compound & space group & method & result \\
\hline
Ca2N2At & C2/c & DFT-r2SCAN & average Bader charge of Ca 1.44 e; average Bader charge of N -1.04 e; average Bader charge of At -0.81 e \\
Y2Bi2O7 & P2_1 & DFT-r2SCAN & average Bader charge of Y 2.26 e; average Bader charge of Bi 2.24 e; average Bader charge of O -1.29 e \\
Y4Mo2Al3C3 & C2/c & DFT-r2SCAN & average Bader charge of Y 1.62 e; average Bader charge of Mo 0.61 e; average Bader charge of Al -0.74 e; average Bader charge of C -1.82 e \\
Ba3MnS5 & I4/mcm & r2SCAN+rVV10 & average Bader charge of Ba 1.49 e; average Bader charge of Mn 1.22 e; average Bader charge of S -1.13 e \\
Bi2Ge3Te6 & R-3m & r2SCAN+rVV10 & average Bader charge of Bi 0.74 e; average Bader charge of Ge 0.45 e; average Bader charge of Te -0.47 e \\
VMnIrZn & F-43m & DFT-r2SCAN & average Bader charge of V 1.05 e; average Bader charge of Mn 0.41 e; average Bader charge of Ir -1.62 e; average Bader charge of Zn 0.17 e \\
TlLaSnBr6 & P-31c & r2SCAN+rVV10 & average Bader charge of Tl 0.73 e; average Bader charge of La 2.01 e; average Bader charge of Sn 1.21 e; average Bader charge of Br -0.66 e \\
6H-perovskite Ba3MgIr2O9 & - & DFT-r2SCAN & average Bader charge of Ba 1.61 e; average Bader charge of Mg 1.78 e; average Bader charge of Ir 1.90 e; average Bader charge of O -1.16 e \\
VOF (vanadium(III) oxyfluoride) & Ama2 & r2SCAN+U & average Bader charge of V 2.00 e; average Bader charge of O -1.22 e; average Bader charge of F -0.78 e \\
Ta2VRu3 & Cmmm & DFT-r2SCAN & average Bader charge of Ta 1.14 e; average Bader charge of V 1.16 e; average Bader charge of Ru -1.15 e \\
Y6RhGa2 & P-62m & DFT-r2SCAN & average Bader charge of Y 1.35 e; average Bader charge of Rh -3.27 e; average Bader charge of Ga -2.41 e \\
Li2ZnF4 & C2/m & DFT-r2SCAN & average Bader charge of Li 0.91 e; average Bader charge of Zn 1.51 e; average Bader charge of F -0.83 e \\
CoPt2Zn & Cmmm & DFT-r2SCAN & average Bader charge of Co 0.60 e; average Bader charge of Pt -0.64 e; average Bader charge of Zn 0.68 e \\
Ca3YS4 & Cmmm & DFT-r2SCAN & average Bader charge of Ca 1.47 e; average Bader charge of Y 1.88 e; average Bader charge of S -1.57 e \\
Rb2BO2(OH) & Pnma & DFT-r2SCAN & average Bader charge of Rb 0.86 e; average Bader charge of H 0.61 e; average Bader charge of B 2.38 e; average Bader charge of O -1.57 e \\
Pt9Ga2Sb & P4/mmm & DFT-r2SCAN & average Bader charge of Pt -0.34 e; average Bader charge of Ga 0.99 e; average Bader charge of Sb 1.10 e \\
Y3RuIn5 & P-62m & DFT-r2SCAN & average Bader charge of Y 1.58 e; average Bader charge of Ru -1.36 e; average Bader charge of In -0.68 e \\
thortveitite-type dicalcium diarsenate & - & DFT-r2SCAN & average Bader charge of Ca 1.66 e; average Bader charge of As 2.89 e; average Bader charge of O -1.30 e \\
Zr2MnRh & Fm-3m & DFT-r2SCAN & average Bader charge of Zr 1.31 e; average Bader charge of Mn -0.66 e; average Bader charge of Rh -1.95 e \\
V12Sn3Bi & Pmmm & DFT-r2SCAN & average Bader charge of V 0.40 e; average Bader charge of Sn -1.19 e; average Bader charge of Bi -1.24 e \\
CaMo6Te8 & R-3 & r2SCAN+rVV10 & average Bader charge of Ca 1.48 e; average Bader charge of Mo 0.58 e; average Bader charge of Te -0.62 e \\
RbPbO2 & P-1 & DFT-r2SCAN & average Bader charge of Rb 0.84 e; average Bader charge of Pb 1.57 e; average Bader charge of O -1.20 e \\
KYHg2F8 & Pmmm & DFT-r2SCAN & average Bader charge of K 0.89 e; average Bader charge of Y 2.41 e; average Bader charge of Hg 1.37 e; average Bader charge of F -0.76 e \\
Cs5Br2Cl3 & C2/m & r2SCAN+rVV10 & average Bader charge of Cs 0.85 e; average Bader charge of Br -0.84 e; average Bader charge of Cl -0.85 e \\
ThRhSi3 & I4mm & DFT-r2SCAN & average Bader charge of Th 1.84 e; average Bader charge of Rh -1.56 e; average Bader charge of Si -0.09 e \\
RaAs & P-62m & r2SCAN+rVV10 & average Bader charge of Ra 1.33 e; average Bader charge of As -1.33 e \\
Co4Pt3 & I4/mmm & DFT-r2SCAN & average Bader charge of Co 0.29 e; average Bader charge of Pt -0.38 e \\
TbGa6 & P4/nbm & DFT-r2SCAN & average Bader charge of Tb 1.47 e; average Bader charge of Ga -0.25 e \\
Y2ZnIn2 & Amm2 & DFT-r2SCAN & average Bader charge of Y 1.45 e; average Bader charge of Zn -0.76 e; average Bader charge of In -1.07 e \\
Pd5TlTe & P4/mmm & DFT-r2SCAN & average Bader charge of Pd -0.15 e; average Bader charge of Tl 0.45 e; average Bader charge of Te 0.28 e \\
NaInS2 & R-3m & DFT-r2SCAN & average Bader charge of Na 0.86 e; average Bader charge of In 1.46 e; average Bader charge of S -1.16 e \\
In5Ga2Sn4 & P2/m & DFT-r2SCAN & average Bader charge of In 0.09 e; average Bader charge of Ga -0.09 e; average Bader charge of Sn -0.07 e \\